First-principles data

Calculations on a W adatom on Rh(110) with PBEsol (remark: the adatom is metastable, as it's lower once it enters or rearranges the surface) yield a distance to the nearest Rh atom (at its lowest site) of 2.41 Å, a height above the clean surface's outermost atom (at its lowest site) of 1.12 Å, a Bader charge (at its lowest site) of 0.75 e and a magnitude of its Hirshfeld spin moment (at its lowest site) of 0.00 μB.